- Fe4Cd3Ge (space group P4/mmm, tetragonal): HSE06 hybrid DFT (remark: doubtful: it relaxed to a cell whose proportions differ from the given one's by over 8%) volume 16.5 Å^3/atom
- Pb6S5Se (space group C2/m), -0.8% uniaxial strain along [100]: r2SCAN meta-GGA strain energy 0.355 meV atom⁻¹, uniaxial stress σ (positive in tension) -0.498 GPa
- Mg2Pb5S5Se2 (space group Cm): DFT-LDA volume 23.8 Å^3/atom
- Cs3Ag2I (space group P4/mmm), -3% uniaxial strain along [100]: r2SCAN meta-GGA strain energy 2.134 meV atom⁻¹, uniaxial stress σ (positive in tension) -0.468 GPa
- UFe2Si2 (space group I4/mmm), +2.25% biaxial strain in the (001) plane, other dimensions held: SevenNet-l3i5 (machine-learned potential) (remark: without LO-TO splitting) maximum zone-center phonon frequency (no LO-TO splitting) 402 1/cm
- Ag4In2Sn (space group R-3m, rhombohedral): DFT (PBEsol) crystal density 9.337 g/cc, mean nearest-neighbour (NN) spacing 2.898 angstrom, unit cell dimension a 3.174 angstrom, c 47.69 angstrom, average nearest-neighbor distance at the 6-coordinate Ag site 2.907 angstrom
- CrIrZn4 (space group C2/m, monoclinic): PET-OMat-S (machine-learned potential) (remark: not the ground state) K0 180 GPa
- CsKGa2Pb2 (space group P4mm): PET-MAD-S 1.6 (machine-learned potential) (remark: doubtful: it relaxed to a cell whose proportions differ from the given one's by over 8%) single-crystal elastic constant C44 5.80 GPa, polycrystalline Poisson's ratio ν (Hill average) 0.302, isotropic aggregate VP 2.315 km/s, transverse elastic wave velocity in the polycrystal 1.232 km/s, Debye temperature ΘD from the average sound velocity 125.4 K